r2SCAN+D3(BJ)-ATM predicts that the (001) surface of KScTi2O6 (C2/c) (8.8 Å film) has a surface energy per unit area of 0.9 J m-2.

WC gives Hf replacing W (Hf_W) in hexagonal tungstia (#191) (16.7% Hf-doped) (remark: doubtful: the moment doesn't fit the electron count, so bands are partly filled on this k-mesh) a net spin magnetic moment per cell of 0.877 μ_B and a maximum local spin moment of 0.057 μ_B.

r2SCAN+D3(BJ) predicts that a neutral Ti-site vacancy (V_Ti) in Ti₂Ta₅ (#139) (35-atom cell, Ta-rich growth conditions) (remark: doubtful: the cell's symmetry or starting geometry may have kept it from a lower structure) has an E_form of 1.4 eV.

HSE06 hybrid DFT gives a (101) film of Sc2O (about 12 Å thick, with La for the outermost Sc) a work function φ of 2.5 eV.

HISS gives the (11-20) surface of SrCu2Se2 (P-3m1) (6.2 Å film) an EA of 2.3 eV.

r2SCAN meta-GGA gives Sr₆AlInO₂ (#225) a B0 of 43 GPa.

DFT (PBEsol) gives Ag₆Cu (#148) an atomic volume of 16 Å3/atom.

DD-RSH-CAM predicts that N replacing O (N_O) in HHgOF (#19) (1 out of 8) has a calculated energy of the lowest unoccupied state relative to the highest occupied state of 3.366 eV, a net spin magnetic moment per cell of 1 μ_B and a maximum local spin moment of 0.432 μ_B.